Calculated properties

We ran r2SCAN+rVV10 on Sm₃TiSb₅ (No. 193) and found that its compression modulus is 73 GPa.
We ran r²SCAN on BaLu₃ZrN₅ (No. 160) and found that its compression modulus is 161 GPa.
We ran r²SCAN on Pb₅Br₄F₆ (No. 139) and found that its compression modulus is 42 GPa.
We ran GGA-PBE on ZnBeO₂ (No. 33) and found that its compression modulus is 165 GPa.
We ran r²SCAN on Sc₂OsRh (No. 225) and found that its compression modulus is 163 GPa.
When Cs₃PS₃ (No. 160) is calculated with r2SCAN+rVV10, the compression modulus is 18 GPa.
When La₂Mn₃O₉ (No. 164) is calculated with r²SCAN, the compression modulus is 206 GPa.
When Na₂UF₆ (No. 71) is calculated with r²SCAN, the compression modulus is 52 GPa.
When LaAu₄Sb₂ (No. 166) is calculated with r²SCAN, the compression modulus is 75 GPa.
We ran r²SCAN on YCuSi (P63/mmc) and found that its compression modulus is 101 GPa.
When LaRu2Al2B (P4/mmm) is calculated with r²SCAN, the compression modulus is 139 GPa.
When HoAu (No. 63) is calculated with GGA-PBE, the compression modulus is 85 GPa.
We ran r²SCAN on RhNb₃S₆ (No. 182) and found that its compression modulus is 104 GPa.
When CdP2 (Pna21) is calculated with r2SCAN+rVV10, the compression modulus is 65 GPa.
We ran r²SCAN on Li₇Pt₂As₃ (No. 156) and found that its compression modulus is 71 GPa.
When V₂ReRh₉ (No. 160) is calculated with r²SCAN, the compression modulus is 293 GPa.
When Mg3PtAu2Al3 (P-62m) is calculated with r²SCAN, the compression modulus is 91 GPa.
When Tl₂HfCl₆ (No. 225) is calculated with r²SCAN, the compression modulus is 18 GPa.
When La₃Cr₄O₁₂ (No. 47) is calculated with GGA-PBE, the compression modulus is 183 GPa.
When Ni₅Ga₃ (No. 25) is calculated with r²SCAN, the compression modulus is 189 GPa.
When SrLuMgInSe₅ (No. 36) is calculated with r2SCAN+rVV10, the compression modulus is 58 GPa.
When BaP2N4 (Imm2) is calculated with r²SCAN, the compression modulus is 139 GPa.
We ran r2SCAN+rVV10 on Ti₂Be₄B₂C₃ (No. 166) and found that its compression modulus is 233 GPa.
When Li₂BeGeO₄ (No. 7) is calculated with r²SCAN, the compression modulus is 108 GPa.